We ran PET-OMat-S (machine-learned potential) on CoIrMo₂ in I4/mmm and found that its average volume per atom is 14.0 Å3/atom.
We ran PET-OMAD-S (machine-learned potential) on Ga₃Cu₂Sc in P6/mmm and found that its average volume per atom is 15.2 Å3/atom.
When SnMg₂SrGe in I4mm (superlattice with a 3 + 3 repeat) is calculated with PET-OMat-S (machine-learned potential), the average volume per atom is 26.2 Å3/atom.
We ran DFT-r2SCAN on V₂HfAs in Cmcm and found that its average volume per atom is 15.8 Å3/atom.
When CrMnWReTa₄ in Pm (superlattice with a 2 + 2 repeat) is calculated with DFT-HSE06, the average volume per atom is 15.5 Å3/atom.
We ran DFT-PBEsol on GaAlO2 in R-3m and found that its average volume per atom is 10.3 Å3/atom.
We ran DFT-r2SCAN on V₄CrZrC₂ in Amm2 (superlattice with a 1 + 1 repeat) and found that its average volume per atom is 11.6 Å3/atom.
We ran DFT-PBEsol on VMo2 in P-3m1 and found that its average volume per atom is 14.5 Å3/atom.